Calculated properties

AgHg2AlSe4 (I-42m), Zn substituting for Hg, 1 in 8; DD-RSH-CAM; calculated largest eigenvalue gap in the neighborhood of the Fermi level: 1.268 eV; calculated energy gap between occupied and unoccupied states: 1.268 eV
α-PbO2-type germania, Ge-site vanadium, site fraction 1/8; DFT-r2SCAN; total spin magnetic moment of the cell: 1 μ_B; maximum spin magnetic moment on a single atom: 0.853 μ_B